First-principles data

compound  system  theory  proportion of Cr 3d character in the extra electron's orbital in the optimised anion structure [%]  proportion of O 2p character in the extra electron's orbital in the optimised anion structure [%]  share of the attached electron's orbital in the relaxed anion not accounted for by the isolated atoms' occupied shells [%]  rms radius of the anion orbital holding the extra electron after geometry relaxation [angstrom]
gaseous CrO2(OH)(OiPr)  name: hydroxo(isopropoxo)dioxochromium  ωB97M-V//ωB97X-D3(BJ)  65  26  6  1.2